Computed values

Compound  Case  Theory  Remark  Result
argutite (germanium dioxide)  ruthenium interstitial defect, atoms exchanged with reservoirs of the pure elements  rev-vdW-DF2 with HSE06 band edges  a lower state may be missing; not checked against measurements  defect formation energy at mid-gap 4.46 eV; most stable charge state with the Fermi level at midgap 2 e
N2H4* on Rh(111) at an acac precoverage of 1.3 nm⁻²  1.57 nm² cell, acac: acetylacetonate  r2SCAN+rVV10//rev-vdW-DF2  the same calculation in rev-vdW-DF2 missed its lab check on clean surfaces; the slab's lower magnetic state isn't used  adsorption energy E_ads (negative = bound) -2.02 eV
one Ni atom on free-standing pristine monolayer h-BN, at 4% biaxial tension  -  HSE06+rVV10 on r2SCAN+rVV10 geometries  the same calculation in r2SCAN+rVV10 missed its lab check  binding strength at the deepest site, measured from the isolated atom (positive if bound) 0.45 eV; relative energy of the permeation transition state (reference: isolated atom) 3.34 eV
isolated Mg⁰–Cu⁰ atom pair  state: lowest found, energy reference: free atoms  scalar-relativistic LDA  not checked against measurements  energy relative to the separated atoms at R = 0.45 Å 932.0 eV; energy relative to the separated atoms at R = 0.5 Å 683.7 eV; energy relative to the separated atoms at R = 0.6 Å 392.0 eV; energy relative to the separated atoms at R = 0.7 Å 238.0 eV; energy relative to the separated atoms at R = 0.8 Å 144.0 eV; energy relative to the separated atoms at R = 0.9 Å 85.94 eV
Q³ α-cristobalite SiO2(101) surface (4.9 SiOH nm⁻²)  band of the umbrella of CH3 bonded to C (6 modes per cell) at the reacting site after the step O-H* + Mo(NtBu)2(NMe2)2 → O-Mo(NtBu)2(NMe2)* + HNMe2, cell covering 1.6 square nanometres  r2SCAN+rVV10  such values missed their lab check in r2SCAN+rVV10; the product may have lower forms  lowest harmonic normal-mode frequency within the band 1368 cm-1; max. harmonic freq. in the band 1404 cm-1
the reaction MoO(OH)* → MoO2* + H* on Si-terminated tetragonal MoSi2(112)  -  harmonic transition-state theory on rev-vdW-DF2  this method missed its lab check on barriers  log10 k_fwd (s⁻¹) at 200 °C 4.3; log10 k_fwd (s⁻¹) at 300 °C 5.7; log10 k_fwd (s⁻¹) at 400 °C 6.7; log10 of the site-normalized backward rate constant in s⁻¹ at unit coverages, 300 °C 0.0
4H-SiC (space group P6₃mc) in which Bi replaces 6.25% of the Si atoms (3.0×10²¹ cm⁻³)  uncharged dopants in a regular array, each on a quasi-cubic site next to 4 carbon atoms, r2SCAN lattice as before doping, 3m symmetry at the dopant, SOC ignored  HSE06 on r2SCAN geometries  not checked against measurements; another form is close in energy, and other methods may prefer it; the conduction band edge is ill-defined  conduction band edge shift ΔE_c on doping (lowest split level) -1.043 eV; spectral weight of the lowest sublevel of the split CBM 12 %; ΔE of the second-lowest split CBM level (doped minus undoped) -0.193 eV; spectral weight carried by the second-lowest level arising from the conduction-band-edge splitting 63 %; energy shift upon doping of the third-lowest level of the split conduction band minimum -0.071 eV; spectral weight of the third-lowest level into which the conduction band edge splits 15 %
wurtzite GaN with Mg on 12.5% of the cation sites and Mo on 4.17% of the cation sites  stress-free, one quasi-random Ga40Mg6Mo2N48 cell  r2SCAN+rVV10  not checked against measurements  electromechanical coupling coefficient k_t² 2.6 %
isolated Ni⁰–Tc⁰ atom pair  lowest-lying state found, unrestricted orbitals  scalar-relativistic CCSD(T)  less sure, as one determinant describes the pair poorly; unlike r2SCAN's  net number of unpaired electrons at 1 Å 1; net number of unpaired electrons at 1.3 Å 1
CH3C(CH2)CH2 adsorbed on Al/Rh-terminated RhAl(110)  -  rev-vdW-DF2  -  shortest C–Rh bond length between adsorbate and surface 2.20 Å; length of the longest C-C bond within the adsorbed species 1.51 Å
a 4-layer stack of InSe in AbbA BccB CaaC BccB stacking  sites lettered from the bottom, anions in capitals  optB86b-vdW  not checked against measurements  VBM relative to the vacuum level above -5.601 eV; E_CBM − E_vac (top side) -4.936 eV
the gas-phase ligand exchange NbCl5 + SiH2Cl2 → NbHCl4 + SiHCl3  -  r2SCAN-D4//ωB97X-D3(BJ)  not checked against measurements  ΔH of reaction at 298 K 17.4 kJ mol⁻¹